Computed values

Calculations on the Sb–W pair (neutral atoms, isolated) (lowest-energy electronic solution found, classical scattering integral over the repulsive part of the pair potential, Sb impact on W at rest, energy as E_lab) with scalar-relativistic r2SCAN (remark: not checked against measurements) yield a nuclear stopping cross-section εn at an incident energy of 166 eV of 453 eV Å², a nuclear stopping cross-section εn at an incident energy of 499 eV of 874 eV Å², a nuclear stopping cross-section εn at an incident energy of 1662 eV of 1660 eV Å² and a nuclear stopping cross-section εn at an incident energy of 4987 eV of 2820 eV Å².

With DD-PBE0 on HSE06 geometries, we obtain for Fe replacing Al in sapphire (aluminum(III) oxide) (charge 0, spin 5/2, about C3 symmetry, nucleus: Fe with 6 O at 1.92 to 2.07 Å, part of the defect and with the most spin) (remark: transition-metal guests' couplings missed their lab check; the orbital term is left out, and may be large) an A_iso(⁵⁷Fe) of -21.7 MHz and an axial component T of the ⁵⁷Fe hyperfine tensor (A∥ = a_iso + 2T) of -0.09 MHz.

Calculations on the reaction N-H* + SiMe3(NMe2) → N-SiMe3* + HNMe2 (SiMe3(NMe2) = (dimethylamino)trimethylsilane) on α-cristobalite SiO2(101) with 4.9 NH2 per nm² (1.63 nm² cell, gas at 10 Pa) with transition-state theory on HSE06-D3(BJ)//r2SCAN+rVV10 (remark: r2SCAN+rVV10 missed its lab check on sticking probabilities; the slab has a lower form; the surface is metastable, as it has a lower form) yield an Arrhenius activation energy for reaction from the adsorbed state (250 °C) of 1.33 eV, a log10 of the first-order rate constant for reaction of the adsorbed species, in s⁻¹, at 250 °C of -2.4, a log kb (base 10, backward reaction, s⁻¹) at 250 °C of -4.6 and a log10 of the reaction probability per surface collision at 250 °C of -13.7.

With RPBE, we obtain for the Si vacancy on Si-terminated CrB-type ScSi(110) (ideal cut, lowest-energy termination) (remark: the same calculation in r2SCAN missed its lab check on pure metals' adatoms; a lower path may exist; uses lower magnetic states in which it wasn't relaxed; this ideal face wouldn't be stable in equilibrium) a hopping barrier across [001] of 1.98 eV and an Ea of diffusion ⊥ [001], formation energy included, stoichiometric crystal at 300 °C of 2.26 eV.

Calculations on w-AlN with 16.7% Sc on the cation sublattice, ordered as complete columns parallel to c (zero stress, Al₄₀Sc₈N₄₈ supercell, homogeneous polarization switching via the layered hexagonal phase) with HSE06 on r2SCAN+rVV10 geometries (remark: not checked against measurements) yield an energy barrier for polarization reversal of 163.0 meV per formula unit.

Calculations on a tetragonal P4mm BaTiO₃(001) slab between two Rh-terminated RhAl(001) contacts held at the same potential (ferroelectric thickness 17 cation layers, TiO₂ terminal planes, CsCl-structure RhAl contacts strained to match the film, ideally abrupt interfaces, one domain) with r2SCAN+rVV10 (remark: not checked against measurements; the electrode is strained by up to 5.7%; carriers spilled into the film in r2SCAN+rVV10, so barriers and fields reflect a pinned band edge, not the interface) yield a polarisation along the film normal at mid-thickness as a proportion of its bulk value of 80 %.

With rev-vdW-DF2, we obtain for the B_Ta defect 2.2 Å below the Ta(110) surface (remark: this method missed its lab check on pure metals; a host atom moved far off its site) a substitution energy of B for Ta (B referenced to gas-phase BH₃ minus 3/2 H₂, Ta to solid Ta) of 0.07 eV and an energy of segregation from the corresponding site 4.6 Å deep to this site (negative if favorable) of -0.55 eV.

Calculations on the gas-phase dissociation SnMe3(vinyl) → SnMe2(vinyl) + CH3 with PBE0-D3(BJ)//ωB97X-D3(BJ) (remark: not checked against measurements) yield a bond dissociation energy D_0 of 2.86 eV.

With r2SCAN+rVV10, we obtain for the reaction Si-C + NH3 → Si-NH2 + H-C of one molecule with one Si-C bond in non-crystalline SiCN hydrogenated to 21 at.% H (cell formula Si₄₆N₃₂C₂₆H₂₈) (at one 1.92 Å bond picked for a low transition state, with the attacked Si bonded to 1 H, 1 N and 2 C, and the leaving C to 1 H and 3 Si at angles of 97°, 112° and 133° to the bond, in the product) (remark: the glass is a bond-switching model) a net charge on the attacked Si by Bader partitioning of 2.93 e, a Bader charge q(C) of the leaving atom of -1.48 e, a QTAIM charge of the molecule's N atom of -1.64 e and a Bader effective charge of the H atom that undergoes transfer of 0.08 e.

With r²SCAN, we obtain for an O atom (bonded to 1 Ga and 2 Zn; 2.57 Å from the defect) at an O vacancy (charge 0; the missing O was bonded to 2 Ga and 2 Zn; nearest metals Ga at 1.4 Å, Ga at 1.6 Å, Zn at 2.3 Å, Zn at 2.8 Å and Zn at 2.9 Å) in a-GaZnO (Ga:Zn = 1:1) (remark: such values missed their lab check; a learned potential made the glass) a C_Q (e²qQ/h) of ¹⁷O of 5.43 MHz and an asymmetry parameter of the nuclear quadrupole interaction of 0.24.

Calculations on a Si dangling bond (backed by three O) near the interface of nitrided SiO2 on Si(001) (5.8 Å into the amorphous SiO2 from interface 1, total charge 0, reaction: Si-H → bare Si + H on a nearby anion) with HSE06 (remark: one path at one site in one model; this method missed its lab check) yield an Ea (forward) of 3.64 eV, a reverse activation energy of 1.19 eV and a reaction energy of 2.46 eV.

With LAK on r2SCAN geometries, we obtain for SnO2 (P42/mnm) with W on 6.25% of the Sn sites (1.7×10²¹ cm⁻³) (periodic array of neutral dopants, at the undoped r2SCAN lattice, no spin-orbit coupling) (remark: not checked against measurements; dopant states pin the Fermi level, so the carrier count is an estimate) a calculated majority-spin in-gap impurity band centroid above the valence band edge of 1.97 eV, a calculated lower edge of the majority-spin in-gap impurity band relative to the VBM of 1.86 eV, a calculated height of the majority-spin in-gap dopant band top above the VB edge of 2.03 eV, a proportion of majority-spin in-gap impurity band states occupied by electrons of 100 %, a W site-projected character of the majority-spin impurity band (IB) within the bandgap of 73 % and a weight of the majority-spin in-gap impurity band on the neighbors of W of 8 %.

Calculations on one Cl2 molecule in Si₃₆F₈O₆₈ model of FSG (SiOF) containing 7 atom % F (at the migration bottleneck of one glass model, inside a ring with 9 Si and 9 O members, centred 2.36 Å from the nearest atom before gas insertion, tightest contact 2.72 Å from guest Cl to host O) with r2SCAN+rVV10 (remark: the glass is a bond-switching model) yield a hopping distance for the barrier crossing of 4.1 Å, a largest shift in position of a glass atom from before to after the hop of 1.0 Å, an Em of that single hop from its higher-energy site (coarser settings) of 0.23 eV and a migration energy Em for that individual jump from its deeper side, computed with coarser settings of 1.42 eV.

With one-shot HSE06 on r2SCAN+rVV10 orbitals and geometries, we obtain for an unsupported (111) nanosheet comprising 5 cationic layers of orthorhombic Pca21-Hf₀.₅Zr₀.₅O₂ (clean slab, biaxial strain of +1.5%, polar axis along c, alternating Hf/Zr layers) (remark: not checked against measurements; the k-mesh can miss a band edge) an ionisation energy of the positively polarised face of 6.51 eV, an ionisation potential at the negatively polarised face of 7.80 eV, an EA (positive polar face) of 2.17 eV, an electron affinity of the negative polar surface of 3.45 eV and a calculated VBM–CBM gap (counting any surface states) of 4.34 eV.

Calculations on a vacancy–W defect pair (Vac(Zn)–W(In)) in InGaZnO₄ (indium gallium zinc oxide) (P2/m) (ordered cation arrangement, most stable geometry at each charge q) with r²SCAN (remark: one charge would lose its carrier to a band; not checked against measurements) yield a trap level Et − Ev (+/0) of 1.97 eV, a d(ET − EV)/dp, +1/0 level of -7 meV/GPa and a linear pressure coefficient of E_CBM − ε(+1/0) of 27 meV/GPa.

Calculations on the Ir-on-Ir(111) thermal ALD recipe (pulse 1: Ir(MeCp)(1,5-cyclooctadiene), pulse 2: O₂, pulse 3: NH₃) (doses: 10 Pa for 2 s then 100 Pa for 10 s then 100 Pa for 10 s, with 5 s purges, cod: 1,5-cyclooctadiene) with a mean-field microkinetic model on optB88-vdW//rev-vdW-DF2 (worse than guessing on published processes) (remark: this model missed its lab check; the model has no sink for the precursor's carbon, so any that stays limits growth; no growth of Ir, with solid IrO2 favoured; that may be false, as this functional puts deposition too far uphill) yield a net Ir atom uptake per ALD cycle at 100 °C of 0.00 atoms/nm².